Computed values

| Formula | Symmetry | Case | Theory | Remark | Result |
|---|---|---|---|---|---|
| polar orthorhombic (Pca21) ZrO2 with Si on 6.25% of the cation sites, with the dopants filling adjacent cation planes in turn, normal to the polar phase's b axis | - | stress-free, Zr30Si2O64 cell | HSE06 | - | mean static relative permittivity at constant strain 28.3; κ along the long axis a (static, fixed strain) 20.6; constant-strain static dielectric constant, b-axis component 29.3; εc at fixed strain (static, polar axis) 35.1 |
| Si | - | Ti_{Si} center, charge -1, spin 1/2, about D2d symmetry, nucleus: Si with 4 Si at 2.36 Å, 6.66 Å from the atom with the most spin, mean of 8 alike | r2SCAN on HSE06 geometries | sensitive to the k-mesh | Voronoi spin population of the atom 0.001 electrons |
| initially pristine α-Al2O3(0001) with HBr adsorbed at 0.7 nm⁻² | - | 1.37 nm² surface cell | RPBE//r2SCAN+rVV10 | - | E_vac(modified) − E_vac(unmodified), each relative to the potential deep in the slab 0.69 eV |
| reaction Al(EtCp)I2* → Al(EtCp)I* + I* on Al/Co-terminated CoAl(110) | - | - | r2SCAN+rVV10//rev-vdW-DF2 | the same calculation in rev-vdW-DF2 missed its lab check; a bond is so stretched that an adsorbate may be little more than its pieces; the barrier may be far too high, as the path may not begin at the reactant's lowest pose; the slab's lower magnetic state isn't used | ETS − EIS, with the adsorbed reactant as initial state 0.74 eV |
| Si2N2O | Cmc21 | N on O's site next to a vacancy of O, charge +2, spin 1/2, about Cs symmetry, nucleus: N with 3 Si at 1.70 to 1.73 Å, 2.78 Å from the atom with the most spin, mean of 2 alike | HSE06 | - | principal component of A(¹⁴N) with the smallest absolute value -0.34 MHz; nitrogen-14 hyperfine interaction tensor eigenvalue with the middle absolute value -0.47 MHz; largest-magnitude principal value of the ¹⁴N hyperfine tensor 5.49 MHz; core spin-polarisation contribution to the ¹⁴N Fermi contact term -1.80 MHz |
| CoCp2 adsorbed on bare rutile SnO2(110) | - | adsorbed without dissociation, 0.78/nm² | r2SCAN+rVV10 | not checked against measurements; a self-trapped state could be lower; the gap nearly closes, so it's sensitive to the cell and method; depends on the slab's thickness | adsorption energy, defined as E(adsorbate/surface) − E(surface) − E(free adsorbate) -2.34 eV |
| 4-layer stack of H-MoTe2 in AbA BcB CaC AbA stacking | - | bottom-up stacking notation, uppercase anions, clamped-ion calculation with symmetric dual-gate doping and 300 K carriers | LDA | not checked against measurements | carrier density in layer 1 from the bottom normalized to the total of 3×10¹³ holes/cm² 0.12; carrier density in layer 2 from the bottom normalized to the total of 3×10¹³ holes/cm² 0.19; carrier density in layer 3 from the bottom normalized to the total of 3×10¹³ holes/cm² 0.33; carrier density in layer 4 from the bottom normalized to the total of 3×10¹³ holes/cm² 0.37; carrier density in layer 1 from the bottom normalized to the total of 1×10¹³ holes/cm² 0.04; carrier density in layer 2 from the bottom normalized to the total of 1×10¹³ holes/cm² 0.13 |
| a-InGaZnO (In:Ga:Zn = 4:2:3) | - | Ga atom (neighbours O at 1.87, 1.89, 1.93 and 1.94 Å; H at 1.81 Å; nearest metal In at 3.02 Å; 1.81 Å from the defect) at interstitial H (charge -1; as H on metal; nearest metals Ga at 1.8 Å, In at 1.8 Å, Zn at 2.5 Å, In at 2.8 Å and Ga at 2.8 Å) | r2SCAN ΔSCF | not checked against measurements; a learned potential made the glass; usually not the lowest form at this charge; without the cell's charged background, about 0.2 eV higher per unit of positive charge | Ga 2p XPS binding energy shift vs. the mean over Ga atoms in the defect-free film 0.06 eV |
| gaseous Sc(OH)⁻ | - | doublet, anion of: hydroxoscandium | ωB97X-D3(BJ) | - | harmonic frequency ω_2 (of 4 modes, lowest first) 51 1/cm; harmonic frequency ω_3 (of 4 modes, lowest first) 600 1/cm; harmonic frequency ω_4 (of 4 modes, lowest first) 4022 1/cm |
| amorphous In-Ga oxide (In:Ga = 3:1) | - | O atom (bonded to 2 In and 1 Ga; 3.65 Å from the defect) at interstitial H (charge -1; as a hydroxyl; nearest metals In at 2.6 Å, In at 2.8 Å, In at 2.8 Å, In at 2.9 Å and Ga at 3.0 Å) | r²SCAN | such values missed their lab check; a learned potential made the glass; the structure isn't a minimum in HSE06; it may ionize in a larger cell; metals trap two of the electrons, and in HSE06 such forms are almost never as stable as charge +1; includes a lasting rearrangement of the glass | ¹⁷O NMR quadrupolar coupling parameter C_Q 4.06 MHz; asymmetry parameter of the nuclear quadrupole interaction 0.80 |
| bilayer of WSSe (S-W-Se from the bottom) on MoSSe (Se-Mo-S from the bottom) midway between AbA BaB and AbA CbC stacking | - | stacking listed bottom to top, anions in uppercase, layers strained to a common in-plane lattice constant | rev-vdW-DF2 | not checked against measurements | potential step ΔV (upper minus lower vacuum) 13.7 mV |
| polar orthorhombic (Pca21) ZrO2 with Sc on 6.25% of the cation sites and Nb on 6.25% of the cation sites | - | all stresses relaxed to zero, one SQS model Zr28Sc2Nb2O64, homogeneous (not domain-wall) switching with polar and spacer layers swapped | r2SCAN+rVV10 | not checked against measurements | relative energy of the reversed state (initial state = 0, dopants not redistributed) 1.3 meV per formula unit; Ps along c (ΔP/2) 53.9 μC/cm² |
| a-InGaZnO (In:Ga:Zn = 1:1:2) | - | O atom (bonded to 2 Ga and 1 Zn; to 2 Ga and 2 Zn without the defect; 3.68 Å from the defect) at an O vacancy holding one H (charge +1; as H on metal; the missing O was bonded to 1 In and 2 Zn; nearest metals Zn at 1.8 Å, In at 2.0 Å, Zn at 2.8 Å, Zn at 2.9 Å and Zn at 3.0 Å) | HSE06 on r2SCAN geometries | such values missed their lab check; a learned potential made the glass | ¹⁷O NMR quadrupolar coupling parameter C_Q 6.44 MHz |
| unpassivated MnO(100) surface | - | top Mn atom (originally bonded to 5 O) carrying 2 acac (the surface has 2 H on its O atoms), 1.35 nm² surface cell | r2SCAN+rVV10 | a state may be metastable; a structure isn't fully relaxed | atomic charge of Mn from Bader analysis 1.51 e; sum of the Bader charges of the ligands -1.77 e; displacement of the Mn atom toward the vacuum 2.07 Å; bond length from the Mn atom to its nearest bonded surface atom 2.00 Å; remaining back-bond count of the Mn atom to the surface 1 |
| gas-phase dissociation SiH(OEt)2 → Si(OEt)2 + H | - | - | r2SCAN-D4//ωB97X-D3(BJ) | not checked against measurements | energy required to break the bond at T = 0 K 1.93 eV |
| a-InGaZnO (In:Ga:Zn = 2:2:1) | - | metal atom (of those within 4 Å) whose 1s level changes most at interstitial H (charge +1) | LAK ΔSCF on r2SCAN geometries | not checked against measurements; a learned potential made the glass; without the cell's charged background, about 0.2 eV higher per unit of positive charge; some sites include a lasting rearrangement of the glass | average Ga 2p binding energy shift for 11 sites occupied by Ga, with respect to the Ga average in the defect-free film 0.40 eV; lowest shift in Ga 2p core-electron binding energy (ΔCEBE) among 11 gallium sites, measured from the gallium mean in the defect-free film -0.10 eV; Ga 2p core-level binding energy shift relative to the Ga average in the defect-free film (maximum over 11 sites where the atom is Ga) 0.97 eV; mean Ga 2p binding energy of the 8 sites bound to 4 O minus that of all Ga atoms in the defect-free film 0.38 eV; mean Ga 2p binding energy of the 3 sites bound to 5 O minus that of all Ga atoms in the defect-free film 0.46 eV; average In 3d binding energy shift for 11 sites occupied by In, with respect to the In average in the defect-free film 0.24 eV |